PBEsol on HSE06 geometries predicts that a vacancy of O next to a vacancy of O in wurtzite ZnO in P63mc (charge +1, spin 1/2, about C1 symmetry, nucleus: Zn with 3 O at 1.94 to 1.95 Å, with the most spin) (remark: this charge is never the stable one) has a ⁶⁷Zn electric quadrupole coupling e²qQ/h of 40.1 MHz and a spin density integrated over the atom's Voronoi cell of 0.152 electrons. HSE06 gives the (H_i–O_i) defect complex in IGZO in P2/m, #10 (Ga and Zn ordered in rows, charge 0, spin 1/2, about C1 symmetry, nucleus: Zn with 5 O at 1.96 to 2.05 Å, 2.05 Å from the atom with the most spin) (remark: this charge is never the stable one) a ⁶⁷Zn electric quadrupole coupling e²qQ/h of -15.7 MHz, an asymmetry parameter η of 0.05, a spin density integrated over the atom's Voronoi cell of -0.001 electrons, a site-projected net spin of s character (PAW sphere) of -0.005 electrons, a p contribution to the site's PAW-sphere spin magnetisation of -0.005 electrons and an integrated d spin density inside the atomic PAW sphere of 0.008 electrons. PBEsol on HSE06 geometries predicts that the (Zn_Si–O_i) defect complex in diamond cubic silicon (charge -1, spin 1/2, about Cs symmetry, nucleus: Zn with 4 Si at 2.34 to 2.48 Å, part of the defect, 2.48 Å from the atom with the most spin) has a ⁶⁷Zn electric quadrupole coupling e²qQ/h of 40.1 MHz and a spin density integrated over the atom's Voronoi cell of 0.113 electrons.